Calculated properties

When the C-vacancy pair (C(i)–V(Cu)) in orthorhombic Cu3Al in Pmmn (V_Cu(4e), a shorter than b) is calculated with GGA-PBEsol (remark: not checked against measurements; a lower pair with a displaced host atom isn't counted), the formation energy relative to that of C's most stable site (extreme Cu-rich limit, where a native defect costs no energy) is 1.02 eV, the formation energy relative to that of C's most stable site (extreme Al-rich limit, where a native defect costs no energy) is 0.83 eV and the formation energy relative to that of C's most stable site (chemical potentials midway between their two extremes) is 0.93 eV.
We ran ωB97M-V/SMD//B3LYP-D4 with no outer waters on the aqueous conversion of [Hf(HPO4)(OH)(H2O)4]⁺ (pentagonal bipyramidal, singlet, ligand bound by 2 phosphoryl O, protonated at phosphoryl O) to [Hf(HPO4)(OH)(H2O)5]⁺ (dodecahedral, singlet, ligand bound by 2 phosphoryl O, protonated at phosphoryl O) (balanced by liquid water; ligand, in any protonation state: phosphate) (remark: not checked against measurements) and found that its standard Gibbs energy change at 25 °C is 14.6 kJ/mol.